compound, space group, method, result
Zr2PdS4, Fd-3m, r2SCAN, mean Bader charge (Pd) 0.26 e; mean Bader charge (Zr) 2.11 e; mean Bader charge (S) -1.12 e
C15H10AgN5O4, P21, r2SCAN+rVV10, mean Bader charge (Ag) 0.76 e; mean Bader charge (C) 0.33 e; mean Bader charge (O) -0.74 e; mean Bader charge (N) -0.89 e; mean Bader charge (H) 0.17 e
SnAgScCa, F-43m, r2SCAN, mean Bader charge (Ca) 1.32 e; mean Bader charge (Sc) 1.45 e; mean Bader charge (Ag) -1.09 e; mean Bader charge (Sn) -1.67 e
Ti4MgLa3O12, P1, r2SCAN+U, mean Bader charge (La) 2.12 e; mean Bader charge (Mg) 1.77 e; mean Bader charge (Ti) 2.12 e; mean Bader charge (O) -1.39 e
U2MnCs2Te6, C2/m, r2SCAN+rVV10, mean Bader charge (Cs) 0.78 e; mean Bader charge (Mn) 1.05 e; mean Bader charge (U) 1.76 e; mean Bader charge (Te) -1.02 e
CdSbS2Cl, Pnma, r2SCAN, mean Bader charge (Cd) 1.10 e; mean Bader charge (Sb) 1.33 e; mean Bader charge (S) -0.88 e; mean Bader charge (Cl) -0.66 e
V2TaTlO8, Pnma, r2SCAN, mean Bader charge (Tl) 0.87 e; mean Bader charge (Ta) 3.10 e; mean Bader charge (V) 2.29 e; mean Bader charge (O) -1.07 e
VSrH2O, I4/mcm, r2SCAN, mean Bader charge (Sr) 1.51 e; mean Bader charge (V) 1.30 e; mean Bader charge (O) -1.46 e; mean Bader charge (H) -0.68 e
Mo3W4V2, P-3m1, r2SCAN, mean Bader charge (V) 0.81 e; mean Bader charge (W) -0.37 e; mean Bader charge (Mo) -0.05 e
rock-salt thorium(IV) carbide, -, r2SCAN, mean Bader charge (Th) 2.03 e; mean Bader charge (C) -2.03 e
HfV4S8, P63/mmc, r2SCAN, mean Bader charge (Hf) 2.20 e; mean Bader charge (V) 1.41 e; mean Bader charge (S) -0.98 e
Cm6ZrO12, R-3, r2SCAN, mean Bader charge (Cm) 2.19 e; mean Bader charge (Zr) 2.67 e; mean Bader charge (O) -1.32 e
Mn12Nb, I-4m2, r2SCAN, mean Bader charge (Nb) 0.77 e; mean Bader charge (Mn) -0.06 e
CaMg2As2, P-3m1, r2SCAN, mean Bader charge (Ca) 1.46 e; mean Bader charge (Mg) 1.59 e; mean Bader charge (As) -2.33 e
Sc4Co5Al, P4/mmm, r2SCAN, mean Bader charge (Sc) 1.43 e; mean Bader charge (Co) -1.43 e; mean Bader charge (Al) 1.44 e
Y8FeAg2, C2/m, r2SCAN, mean Bader charge (Y) 1.07 e; mean Bader charge (Fe) -3.07 e; mean Bader charge (Ag) -2.76 e